Relaxed structures from a DFT study of Mg on Al's site at the Al core of the 30° Shockley partial in AlAs (F-43m)

They can include metastable forms and reference structures, such as a clean host or a free molecule. Learned potentials proposed many of the starting structures, and made any amorphous part.

The defect in the dipole's cell (Al287As288Mg, net moment 1 μB), relaxed in r2SCAN:
576
Lattice="21.4726 -19.6914 0.9582 20.3661 19.6914 -0.876 0 0 16.0645" pbc="T T T"
As 12.513 9.412 -0.371
Al 14.848 10.224 -0.255
Al 28.77 10.251 -0.311
As 17.218 6.139 -0.202
As 24.187 6.133 -0.164
Al 19.54 6.951 -0.166
Al 26.495 6.959 -0.214
As 19.516 9.41 -0.186
As 26.466 9.412 -0.227
Al 21.836 10.228 -0.178
As 14.876 12.69 -0.236
Al 17.21 13.506 -0.161
Al 24.157 13.511 -0.175
As 21.943 2.855 -0.079
Al 17.279 3.682 -0.132
Al 24.249 3.677 -0.096
As 21.841 12.687 -0.149
As 17.275 15.967 -0.082
As 24.191 15.968 -0.103
Al 19.611 16.804 -0.053
Al 15.191 0.404 0.041
Al 22.067 0.4 0.044
As 12.932 -0.437 0.093
Al 26.882 -2.881 0.249
Al 12.978 -2.894 0.271
As 29.333 -6.969 0.395
As 31.674 -3.62 0.396
Al 10.738 -6.253 0.467
Al 31.661 -6.106 0.487
As 10.736 -3.843 0.475
As 8.404 -7.002 0.596
Al 6.133 -2.873 0.72
Al 34.031 -2.827 0.8
As 6.213 -0.409 0.879
Al 3.959 0.429 0.948
As 41.269 -0.423 1.05
As 34.17 -0.359 1.117
Al 38.976 0.415 1.101
As 4.241 2.882 1.202
Al 6.605 3.672 1.277
As 6.657 6.139 1.375
Al 34.541 3.751 1.451
As 34.585 6.198 1.499
As 32.226 3.034 1.632
Al 9.003 6.922 1.553
Al 11.345 10.254 1.614
As 11.43 2.809 1.665
As 13.705 6.131 1.711
Al 29.939 7.042 1.682
As 29.933 9.478 1.688
Al 13.749 3.666 1.784
As 27.658 6.15 1.789
Al 16.034 6.948 1.791
Al 23.023 6.949 1.844
As 16.022 9.41 1.764
As 22.993 9.406 1.827
Al 18.35 10.226 1.819
Al 25.306 10.225 1.79
As 18.367 12.687 1.848
As 25.299 12.677 1.819
As 18.458 2.861 1.898
As 25.415 2.86 1.92
Al 20.772 3.676 1.917
Al 27.715 3.691 1.853
As 20.708 6.133 1.85
Al 20.691 13.51 1.868
As 20.745 15.97 1.947
Al 23.069 16.807 1.928
As 9.534 -0.598 2.007
As 30.058 -0.435 1.98
As 16.303 -0.413 2.093
As 23.231 -0.427 2.07
Al 11.712 0.377 2.059
Al 18.604 0.407 2.058
Al 25.523 0.404 2.063
As 18.758 -16.815 2.187
Al 21.078 -15.986 2.157
As 21.145 -13.527 2.24
As 21.072 -3.695 2.186
Al 16.426 -2.868 2.207
Al 23.385 -2.881 2.198
Al 16.528 -12.685 2.296
Al 23.47 -12.71 2.253
As 16.53 -10.232 2.325
As 23.49 -10.249 2.283
Al 18.844 -9.419 2.282
Al 25.818 -9.439 2.329
As 18.819 -6.964 2.266
As 25.806 -6.978 2.304
Al 21.133 -6.151 2.254
Al 14.175 -6.149 2.344
As 14.127 -3.694 2.292
As 28.087 -3.7 2.29
Al 30.406 -2.843 2.331
Al 32.192 0.68 2.292
Al 28.133 -6.16 2.377
As 30.496 -10.287 2.473
Al 11.892 -9.432 2.46
As 11.877 -6.99 2.488
As 32.837 -6.954 2.523
Al 9.553 -2.962 2.453
Al 7.241 -6.196 2.62
Al 35.179 -6.162 2.715
As 7.25 -3.755 2.687
As 35.234 -3.693 2.787
Al 37.592 -2.887 2.886
Al 7.515 0.4 2.86
As 2.85 -0.42 2.96
Al 0.564 0.419 3.008
As 37.799 -0.428 3.075
Al 35.502 0.39 3.131
As 7.801 2.835 3.289
As 35.664 2.861 3.417
Al 33.433 7.005 3.527
Al 10.175 3.58 3.602
As 10.18 6.07 3.593
As 12.513 9.411 3.644
Al 31.14 3.834 3.684
As 31.103 6.263 3.67
Al 12.507 6.931 3.695
Al 28.774 10.259 3.712
As 14.944 2.852 3.831
As 17.211 6.131 3.815
Al 26.497 6.964 3.8
As 19.514 9.408 3.83
As 26.469 9.418 3.79
Al 14.846 10.227 3.758
Al 21.835 10.227 3.838
As 14.869 12.696 3.774
Al 24.162 13.512 3.841
As 21.949 2.858 3.937
As 28.889 2.864 3.851
Al 17.27 3.672 3.886
Al 24.254 3.681 3.918
As 24.19 6.137 3.854
Al 19.535 6.948 3.85
As 21.844 12.688 3.868
Al 17.204 13.507 3.855
As 17.261 15.969 3.935
As 24.208 15.973 3.917
Al 28.994 0.391 4.028
Al 19.596 16.803 3.963
As 19.792 -0.419 4.066
As 26.696 -0.424 4.086
Al 15.094 0.4 4.079
Al 22.086 0.403 4.066
As 22.225 -16.811 4.157
Al 17.605 -15.988 4.207
Al 24.559 -15.985 4.172
As 17.604 -3.695 4.21
As 24.572 -3.7 4.225
Al 19.908 -2.874 4.186
As 12.775 -0.429 4.173
As 17.67 -13.526 4.287
As 24.629 -13.523 4.263
Al 19.988 -12.704 4.254
Al 26.965 -12.714 4.33
As 20.002 -10.243 4.286
Al 15.375 -9.42 4.344
Al 22.323 -9.428 4.287
As 15.352 -6.97 4.333
As 22.306 -6.968 4.269
Al 24.629 -6.158 4.298
Al 17.66 -6.149 4.276
Al 12.955 -2.88 4.298
Al 26.891 -2.875 4.265
As 13.07 -10.249 4.433
As 26.996 -10.246 4.35
As 29.343 -6.954 4.406
As 31.702 -3.594 4.397
Al 29.331 -9.434 4.456
Al 10.699 -6.156 4.497
Al 31.671 -6.089 4.495
As 10.658 -3.69 4.516
As 8.396 -6.988 4.617
Al 6.165 -2.897 4.733
Al 34.084 -2.862 4.802
As 6.364 -0.431 4.878
Al 32.289 0.673 4.893
Al 4.057 0.417 4.961
As 41.221 -0.423 5.068
Al 38.934 0.417 5.115
As 34.432 -0.444 5.186
As 4.256 2.876 5.215
Al 6.609 3.681 5.282
As 6.659 6.146 5.386
Al 34.576 3.769 5.45
As 34.599 6.21 5.515
Al 9.004 6.929 5.564
Al 11.345 10.258 5.627
As 11.392 2.782 5.698
As 32.291 3.003 5.662
As 13.693 6.114 5.73
Al 29.949 7.021 5.694
As 29.938 9.46 5.704
Al 13.734 3.644 5.807
Al 27.717 3.692 5.842
As 27.66 6.149 5.801
Al 16.026 6.939 5.806
As 16.017 9.404 5.777
As 22.99 9.406 5.844
Al 18.345 10.222 5.834
Al 25.304 10.221 5.806
As 25.294 12.673 5.839
As 18.464 2.862 5.911
As 25.42 2.859 5.932
Al 20.776 3.679 5.93
As 20.707 6.135 5.865
Al 23.022 6.951 5.858
As 18.363 12.685 5.861
Al 20.688 13.508 5.881
Al 23.06 16.809 5.937
As 30.306 -0.356 6.033
Al 18.626 0.408 6.05
As 20.739 15.969 5.957
As 16.338 -0.423 6.058
As 23.254 -0.422 6.093
Al 25.553 0.404 6.078
As 18.75 -16.813 6.199
Al 21.072 -15.982 6.172
As 21.081 -3.691 6.207
Al 16.44 -2.878 6.209
Al 23.396 -2.877 6.216
Al 11.65 0.373 6.236
As 21.142 -13.521 6.255
Al 16.541 -12.678 6.31
Al 23.467 -12.699 6.269
As 16.536 -10.227 6.344
As 23.493 -10.238 6.298
Al 18.85 -9.416 6.3
Al 25.823 -9.427 6.347
As 18.825 -6.96 6.286
As 25.821 -6.962 6.319
Al 14.188 -6.17 6.346
Al 21.14 -6.148 6.272
As 14.147 -3.717 6.279
As 28.125 -3.671 6.299
Al 30.45 -2.803 6.334
Al 11.898 -9.458 6.446
As 11.891 -7.021 6.447
Al 28.151 -6.14 6.389
As 30.496 -10.281 6.487
As 32.836 -6.95 6.535
Al 7.237 -6.21 6.647
Al 9.542 -3.015 6.626
Al 35.183 -6.176 6.739
As 7.231 -3.768 6.73
As 35.239 -3.711 6.819
Al 37.593 -2.888 6.914
As 2.845 -0.415 6.933
Al 0.558 0.423 6.994
Al 7.356 0.431 6.981
As 37.814 -0.429 7.131
As 9.537 -0.609 7.247
Al 35.547 0.45 7.176
As 7.776 2.855 7.311
As 35.686 2.898 7.436
Al 33.438 7.011 7.542
Al 10.166 3.598 7.633
As 10.172 6.081 7.609
Al 31.124 3.781 7.665
As 31.121 6.22 7.68
Al 12.505 6.934 7.711
As 12.511 9.413 7.659
Al 28.769 10.241 7.724
As 14.966 2.856 7.843
As 17.215 6.141 7.83
Al 26.494 6.955 7.813
As 19.512 9.411 7.846
As 26.465 9.408 7.805
Al 14.848 10.22 7.776
As 14.875 12.686 7.794
As 28.868 2.89 7.868
Al 17.283 3.685 7.898
Al 24.252 3.68 7.929
As 24.186 6.135 7.868
Al 19.538 6.953 7.865
Al 21.832 10.227 7.854
As 21.834 12.684 7.885
Al 17.208 13.504 7.872
Al 24.15 13.503 7.858
As 24.171 15.961 7.932
Al 29.06 0.446 7.996
As 21.947 2.857 7.95
As 17.271 15.967 7.955
Al 19.606 16.803 7.982
As 12.989 -0.464 8.13
As 19.777 -0.416 8.084
As 26.767 -0.415 8.089
Al 15.234 0.411 8.064
Al 22.079 0.402 8.078
As 22.224 -16.808 8.169
Al 17.631 -15.974 8.23
Al 24.559 -15.982 8.184
As 17.599 -3.691 8.229
As 24.593 -3.688 8.241
Al 19.906 -2.871 8.201
As 17.678 -13.515 8.306
As 24.628 -13.521 8.274
Al 19.995 -12.696 8.273
Al 26.966 -12.719 8.347
As 20.009 -10.237 8.304
Al 22.329 -9.421 8.305
As 22.316 -6.961 8.286
Al 17.657 -6.147 8.293
Al 24.64 -6.149 8.314
Al 13.016 -2.926 8.302
Al 26.918 -2.871 8.277
As 26.995 -10.249 8.367
Al 15.371 -9.421 8.361
As 15.346 -6.969 8.354
As 29.34 -6.955 8.424
As 31.688 -3.608 8.417
As 13.058 -10.236 8.452
Al 29.33 -9.436 8.472
Al 10.747 -6.307 8.494
Al 31.67 -6.104 8.515
As 10.779 -3.898 8.499
As 8.403 -7.012 8.63
Al 6.108 -2.897 8.752
Al 34.054 -2.894 8.817
As 6.15 -0.427 8.91
Al 3.91 0.442 8.994
As 34.334 -0.427 9.141
As 41.269 -0.424 9.087
Al 38.988 0.422 9.135
As 4.235 2.887 9.237
Al 6.602 3.676 9.315
As 6.654 6.141 9.41
Al 34.607 3.774 9.479
As 34.594 6.212 9.534
Al 32.273 0.668 9.625
Al 9 6.927 9.586
Al 11.344 10.254 9.646
As 11.441 2.815 9.692
As 32.278 3.047 9.698
As 13.706 6.135 9.742
Al 29.951 7.016 9.699
As 29.94 9.455 9.714
As 9.597 -0.619 9.797
Al 13.764 3.673 9.816
As 27.66 6.152 9.817
Al 16.037 6.951 9.825
As 16.021 9.413 9.798
Al 25.307 10.225 9.821
As 25.301 12.679 9.849
As 18.462 2.863 9.927
As 25.415 2.859 9.944
Al 20.775 3.68 9.945
Al 27.705 3.699 9.878
As 20.708 6.136 9.881
Al 23.022 6.953 9.874
As 22.993 9.408 9.859
Al 18.349 10.227 9.853
As 18.363 12.688 9.882
Al 20.688 13.508 9.903
As 20.737 15.968 9.983
Al 23.059 16.804 9.967
As 16.326 -0.417 10.116
As 23.265 -0.421 10.091
As 30.193 -0.407 10.103
Al 11.793 0.395 10.063
Al 18.619 0.41 10.084
Al 25.566 0.405 10.074
As 18.762 -16.808 10.223
Al 21.081 -15.979 10.193
As 21.083 -3.689 10.219
Al 16.443 -2.873 10.236
Al 23.398 -2.876 10.228
As 21.147 -13.519 10.273
Al 16.542 -12.678 10.33
Al 23.472 -12.702 10.287
As 23.495 -10.24 10.316
Al 18.85 -9.415 10.315
As 18.825 -6.96 10.3
As 25.819 -6.963 10.337
Al 21.141 -6.146 10.286
As 14.15 -3.713 10.324
As 28.121 -3.677 10.327
As 16.535 -10.228 10.36
Al 25.823 -9.429 10.365
Al 14.187 -6.167 10.373
Al 28.149 -6.148 10.412
Al 9.574 -3.019 10.432
Al 30.462 -2.868 10.391
As 30.494 -10.283 10.504
Al 11.899 -9.456 10.489
As 11.891 -7.018 10.516
As 32.834 -6.954 10.557
Al 7.245 -6.197 10.651
As 7.257 -3.75 10.71
Al 35.182 -6.178 10.75
As 35.236 -3.713 10.827
Al 7.503 0.4 10.806
Al 37.588 -2.888 10.923
As 2.823 -0.423 11
As 37.804 -0.424 11.104
Al 0.544 0.422 11.051
Al 35.535 0.449 11.195
As 7.824 2.818 11.308
As 35.675 2.903 11.474
Al 10.197 3.589 11.64
As 10.182 6.075 11.621
Al 33.438 7.004 11.572
As 31.11 6.241 11.691
Al 12.511 6.935 11.729
As 12.512 9.413 11.677
Al 28.777 10.257 11.735
Al 31.099 3.809 11.754
As 17.215 6.136 11.847
Al 26.496 6.967 11.83
As 26.47 9.42 11.819
Al 14.846 10.229 11.795
As 14.866 12.698 11.817
As 14.954 2.859 11.862
As 28.852 2.882 11.892
Al 17.278 3.677 11.917
Al 24.249 3.682 11.945
As 24.189 6.138 11.882
Al 19.538 6.951 11.883
As 19.516 9.41 11.863
Al 21.837 10.229 11.871
As 21.847 12.689 11.9
Al 17.201 13.509 11.89
Al 24.166 13.514 11.873
As 24.216 15.975 11.943
As 21.946 2.858 11.964
As 17.255 15.972 11.973
Al 19.592 16.803 12.002
As 19.792 -0.418 12.095
As 26.716 -0.423 12.104
Al 15.116 0.408 12.089
Al 22.088 0.404 12.082
Al 29.001 0.435 12.112
As 22.221 -16.809 12.194
Al 24.556 -15.984 12.212
As 17.606 -3.693 12.247
Al 19.91 -2.873 12.217
As 12.809 -0.433 12.16
Al 17.623 -15.974 12.251
As 17.676 -13.514 12.326
As 24.626 -13.523 12.297
Al 19.993 -12.697 12.29
As 20.004 -10.237 12.321
Al 22.325 -9.424 12.321
As 22.307 -6.965 12.302
Al 24.631 -6.156 12.331
Al 17.66 -6.147 12.309
As 24.578 -3.696 12.257
Al 12.965 -2.888 12.314
Al 26.9 -2.879 12.303
Al 26.964 -12.718 12.367
As 26.994 -10.25 12.384
Al 15.375 -9.42 12.381
As 15.352 -6.97 12.373
As 29.339 -6.961 12.444
As 13.068 -10.249 12.473
Al 29.329 -9.439 12.49
Al 10.704 -6.164 12.507
Al 31.668 -6.102 12.539
As 10.669 -3.699 12.507
As 31.701 -3.61 12.465
As 8.399 -6.988 12.644
Al 6.173 -2.887 12.764
Al 34.09 -2.868 12.842
As 6.385 -0.423 12.861
Al 4.071 0.413 12.969
As 34.404 -0.453 13.127
As 41.209 -0.424 13.112
Al 38.918 0.415 13.163
As 4.264 2.871 13.243
Al 6.623 3.66 13.317
As 6.664 6.13 13.414
Al 34.563 3.799 13.518
As 34.606 6.235 13.562
Al 9.006 6.922 13.599
As 11.417 2.807 13.719
As 32.267 3.101 13.719
Al 29.948 7.025 13.722
As 29.937 9.465 13.727
Al 11.344 10.253 13.663
Al 13.746 3.66 13.84
As 13.702 6.127 13.762
As 27.656 6.158 13.832
Al 16.033 6.947 13.84
As 16.021 9.41 13.812
Al 25.307 10.224 13.838
As 18.463 2.862 13.944
Al 27.691 3.704 13.901
As 20.71 6.134 13.897
Al 23.024 6.95 13.891
As 22.994 9.406 13.875
Al 18.35 10.226 13.867
As 18.367 12.688 13.893
As 25.3 12.677 13.869
Al 20.693 13.511 13.914
Mg 32.314 0.619 13.993
As 25.402 2.858 13.96
Al 20.776 3.677 13.962
As 20.748 15.971 13.988
Al 23.073 16.81 13.969
As 30.079 -0.462 14.133
As 16.32 -0.417 14.094
As 23.231 -0.426 14.11
Al 18.615 0.407 14.08
Al 25.524 0.402 14.091
As 18.748 -16.816 14.242
Al 21.07 -15.985 14.211
As 21.074 -3.692 14.24
Al 16.428 -2.871 14.241
Al 23.388 -2.88 14.246
Al 11.649 0.382 14.178
As 21.138 -13.526 14.291
Al 23.463 -12.707 14.305
As 23.485 -10.248 14.332
Al 18.85 -9.41 14.335
As 18.821 -6.957 14.321
Al 21.136 -6.147 14.305
As 14.131 -3.703 14.318
As 28.08 -3.721 14.343
Al 16.546 -12.665 14.351
As 16.537 -10.216 14.382
Al 25.814 -9.443 14.381
As 25.8 -6.984 14.354
Al 14.179 -6.156 14.379
Al 28.127 -6.175 14.429
Al 30.395 -2.867 14.402
As 30.495 -10.288 14.519
Al 11.893 -9.44 14.483
As 11.879 -6.998 14.483
As 32.833 -6.958 14.576
Al 9.554 -2.966 14.605
Al 7.242 -6.194 14.677
Al 35.174 -6.167 14.781
As 7.248 -3.754 14.755
As 35.221 -3.702 14.874
Al 37.577 -2.89 14.951
As 9.595 -0.588 14.971
As 2.867 -0.415 14.956
Al 0.573 0.418 15.026
Al 7.431 0.411 14.977
As 37.774 -0.43 15.17
Al 35.485 0.416 15.211
As 7.79 2.845 15.342
As 35.664 2.878 15.479
As 10.177 6.075 15.641
Al 33.423 7.025 15.586
Al 10.174 3.587 15.662
Al 31.094 3.834 15.718
As 31.095 6.266 15.728
Al 12.506 6.934 15.745
As 14.963 2.856 15.878
As 28.848 2.88 15.896
As 19.762 -0.416 16.117
As 26.644 -0.431 16.127
Al 28.913 0.417 16.051
As 22.229 -16.813 16.201
Al 24.566 -15.99 16.215
Al 19.895 -2.871 16.234
Al 17.607 -15.984 16.267
As 17.672 -13.523 16.342
As 24.63 -13.529 16.305
Al 19.988 -12.704 16.308
As 20.002 -10.244 16.337
Al 22.322 -9.43 16.338
As 22.303 -6.972 16.319
Al 24.624 -6.163 16.347
Al 17.648 -6.142 16.326
As 17.586 -3.686 16.263
As 24.565 -3.705 16.274
Al 26.969 -12.73 16.376
As 26.993 -10.26 16.397
Al 15.365 -9.41 16.398
As 15.337 -6.957 16.389
As 13.05 -10.218 16.49
Al 29.328 -9.446 16.506
